According to HSE06 hybrid DFT, Cu on Zn's site next to N on O's site in wurtzite ZnO in P63mc (charge 0, spin 1, about C1 symmetry, nucleus: Zn with 1 N at 1.96 Å and 3 O at 1.97 to 2.00 Å, 3.16 Å from the atom with the most spin) (remark: the isotropic part lacks core polarization) has a ⁶⁷Zn A-tensor principal value closest to zero of -8.46 MHz, a zinc-67 hyperfine interaction along the principal axis of intermediate coupling strength of -10.8 MHz and a largest-magnitude principal value of the ⁶⁷Zn hyperfine tensor of -12.5 MHz.